DFT results

B20 CoSi in P213, Mg on Co's site | DFT (r2SCAN) (remark: not checked against measurements) | P_min, lowest principal value of the elastic dipole tensor Pij (P > 0 for expansion) 11.6 eV | intermediate eigenvalue of the elastic dipole tensor (positive for lattice expansion) 11.6 eV | largest principal value of the elastic dipole tensor (positive for lattice expansion) 16.4 eV
a-Si3N4 slab terminated by NH2 (4.3 nm⁻²) and NH (4.3 nm⁻²), reaction [C2H3O2]* + Hf(MeCp)2Me(OMe) → Me* + [C2H3O2]Hf(MeCp)2(OMe) (Hf(MeCp)2Me(OMe) = methoxo(methyl)bis(methylcyclopentadienyl)hafnium) at a full inhibitor layer of acetic acid (bound by AcOH + NH2* → C2H3O2* + NH3; 4.3 per nm²), less one molecule per cell,, 1.16 nm² cell | HSE06-D3(BJ)//r2SCAN+rVV10 (remark: not checked against measurements; its edge-sharing tetrahedra may be unusually reactive; one patch of a glass that a learned potential made; the slab has a lower form) | ΔE_rxn (separated reactants → adsorbed products) -1.50 eV | overall energy change of reaction from isolated reactants to isolated products -0.59 eV
wurtzite Al0.75Sc0.25N co-doped with Ca on 2.08% of cation sites and O on 2.08% of anion sites, stress-free, one quasi-random Al35Sc12CaN47O cell | DFT (PBEsol) (remark: the same calculation in r2SCAN+rVV10 missed its lab check) | electromechanical coupling factor kt² 18.8 %
cubic GaP (gallium phosphide) in F-43m, intrinsic stacking fault (ISF) on (111), under 2% tensile biaxial strain in the plane | LDA on r2SCAN geometries | potential energy offset for electrons across the fault, cation-face side minus anion-face side -0.008 eV
the aqueous cleavage of the Ti-N bond of Ti(OH)3-NHTi(OH)3 (a cluster model of the oxidised surface of a nitride of Ti) by water (helped by NH3), 3 further explicit waters, etchant at 1 mol/L, hydrolysis | ωB97M-V/SMD//B3LYP-D4 (remark: this method missed its lab check; includes the metal's uptake of water; the metal may hold too few waters; forms with a further bridge, which can be much lower, were left out) | Gibbs free energy of the reactant complex relative to the separated reactants at 25 °C -36.6 kJ mol⁻¹ | Gibbs energy of activation Δ‡G from separated reactants (titanium–nitrogen bond cleavage, T = 25 °C) -8.4 kJ mol⁻¹ | G_rel of the product complex (25 °C, reference: infinitely separated reactants) -93.1 kJ mol⁻¹
AlH(CH3)I* on Al-terminated θ-CuAl2(001) | r2SCAN+rVV10//rev-vdW-DF2 (remark: the same calculation in rev-vdW-DF2 missed its lab check) | adsorption energy (negative values indicate binding) -2.06 eV | formation energy relative to Al(s), CH4(g), HI(g) and H2(g) -1.90 eV
amorphous TiO2 with 4.1 OH per nm², reaction OH* + aniline → NHPh* + H2O, 1.46 nm² cell, gas at 10 Pa | transition-state theory on ωB97M-V//r2SCAN+rVV10 (remark: not checked against measurements; one patch of a glass that a learned potential made) | Arrhenius activation energy for desorption of the gaseous product at 250 °C 0.71 eV | log10 k in s⁻¹ for the product desorption step at 250 °C 8.7
SiI2_ads → SiI_ads + I_ads on silicon-terminated tetragonal MoSi2(112) | r2SCAN+rVV10//rev-vdW-DF2 (remark: the same calculation in rev-vdW-DF2 missed its lab check; a pose with a barely broken bond is lower) | activation barrier relative to the adsorbed reactant 0.06 eV
amorphous-phase In2O3, O atom (bonded to 4 In; 3.86 Å from the defect) at interstitial H (charge -1; as a hydroxyl; nearest metals In at 2.6 Å, In at 2.6 Å, In at 2.8 Å, In at 2.9 Å and In at 3.0 Å) | DFT (r2SCAN) (remark: not checked against measurements; a learned potential made the glass; it may ionize in a larger cell; metals trap two of the electrons, and in HSE06 such forms are almost never as stable as charge +1; includes a lasting rearrangement of the glass; without the cell's charged background, about 0.2 eV higher per unit of positive charge; with the core hole its sign may differ) | initial-state contribution to the O 1s binding energy shift from the average over O atoms in the defect-free film 0.14 eV | O 1s binding energy shift without final-state effects, relative to the same atom in the absence of the defect -0.07 eV
amorphous SiOCN with 11% H (modelled as Si40O40N18C10H14), reaction Si-O + HF → Si-F + H-O of one molecule with one Si-O bond, at one 1.66 Å bond picked as typical, with the attacked Si bonded to 2 O, 1 N and 1 C, and the leaving O to 2 Si at an angle of 120° to the bond, at the transition state | r2SCAN+rVV10 (remark: the glass is a bond-switching model; the attacked bond doesn't fully break) | Bader atomic charge Q of the attacked silicon centre 3.08 e | QTAIM charge of the leaving O atom -1.57 e | Bader charge of the molecule-derived F -0.80 e | net Bader charge on the transferring H 0.68 e
amorphous multicomponent oxide with In, Ga and Zn cations in a mole ratio of 1:2:1, Zn atom (bonded to 5 O; 3.62 Å from the defect) at an O vacancy holding one H (charge +1; as H on metal; the missing O was bonded to 2 In and 1 Ga; nearest metals In at 2.0 Å, In at 2.1 Å, Ga at 3.0 Å, In at 3.3 Å and Zn at 3.3 Å) | LAK on r2SCAN geometries (remark: such values missed their lab check; a learned potential made the glass) | C_Q(⁶⁷Zn) -26.6 MHz
Al in Fm-3m, Pd migration by the vacancy mechanism, path: the lowest for long-range travel, on Al's site, paired with a vacancy of Al | RPBE (remark: a rival form or path lies close; the same calculation in PBEsol missed its lab check) | minimum eigenvalue of ΔPij = Pij(saddle) − ⟨Pij(ground state)⟩, averaged over orientations, P being the elastic dipole tensor (positive for expansion) -0.1 eV | intermediate principal value of the saddle-point elastic dipole tensor relative to the orientation-averaged ground state (positive = expansive) 2.9 eV | largest principal value of the saddle-point elastic dipole tensor relative to the orientationally averaged ground-state dipole tensor (positive for lattice expansion) 4.9 eV